Calculated properties

Calculations on Ta4Si3Ge (C2/m) with DFT-r2SCAN yield a DOS within ~0.2 eV of EF of 0.350 states/eV per atom.
With r2SCAN+rVV10, we obtain for Al2CuNiPt2 (R3m, rhombohedral) (under +2.25% shear between [1-100] and [11-20]) a DOS within ~0.2 eV of EF of 0.466 states/eV per atom, a strain energy Es of 0.126 meV per atom and a tangential stress of 0.093 GPa.
With OFR2, we obtain for Sn2Ir2Cd (P-3m1, trigonal) (+1% equibiaxial strain in (0001)) a DOS within ~0.2 eV of EF of 0.438 states/eV per atom, a strain energy Es of 1.848 meV per atom and an average in-plane stress (tensile positive) of 1.969 GPa.
With DFT-r2SCAN, we obtain for LaMg4Ba (F-43m, cubic) a DOS within ~0.2 eV of EF of 0.876 states/eV per atom, a free-carrier plasma energy averaged over all directions of 3.023 eV and a direction-averaged ρλ of 21.08 10⁻¹⁶ Ω m².
With sX-LDA, we obtain for Mg2ScPd3 (P4/mmm) (-1.5% uniaxial strain along [110]) a DOS within ~0.2 eV of EF of 0.356 states/eV per atom.
With DFT-r2SCAN, we obtain for WC-type molybdenum phosphide (+0.5% equibiaxial strain in (0001)) a DOS within ~0.2 eV of EF of 0.389 states/eV per atom, a mean magnitude of the group velocity on the Fermi surface of 6.194 10⁵ m/s, a free-carrier plasma energy averaged over all directions of 5.438 eV, a basal-plane Drude plasma energy ħω_p of 5.153 eV, an intraband plasma frequency ωp (E ∥ c) of 5.966 eV and a direction-averaged ρλ of 11.47 10⁻¹⁶ Ω m².
Calculations on TiMn2Ga (Fm-3m) (+2.4% biaxial strain in the (001) plane) with DFT (LDA) yield a DOS within ~0.2 eV of EF of 0.620 states/eV per atom, a mean magnitude of the group velocity on the Fermi surface of 1.922 10⁵ m/s, a DOS spin polarization near EF of -79.11 %, a maximum atom-resolved spin moment of 1.618 μB, a strain energy Es of 11.27 meV per atom and an average in-plane stress (tensile positive) of 6.547 GPa.
Calculations on TiGaSi (Cmcm) (+0.8% uniaxial strain along [010]) with r2SCAN+SOC yield a DOS within ~0.2 eV of EF of 0.492 states/eV per atom, a strain energy Es of 0.453 meV per atom and a uniaxial stress (tension positive) of 1.251 GPa.